With HSE, we obtain for a Li-on-Hf substitution (Li_Hf) in m-hafnium dioxide (charge -2, spin 1/2, about C1 symmetry, nucleus: Li with 5 O at 1.93 to 2.27 Å, part of the defect, 2.18 Å from the atom with the most spin) (remark: this charge is never the stable one) a ⁷Li principal hyperfine coupling constant of smallest magnitude of 2.63 MHz, an intermediate-magnitude principal value of the ⁷Li hyperfine tensor of -3.69 MHz and a largest-magnitude principal component of the ⁷Li HFC tensor of -4.01 MHz.